Cs2Ni3F8 in C2/m, No. 12; r2SCAN+U (remark: the magnetic order is undecided); maximum atomic magnetic moment μ_max 1.75 Bohr magnetons; volume magnetization μ0M 0.10 T; min(E_non-FM) − EFM 0.0 meV per magnetic atom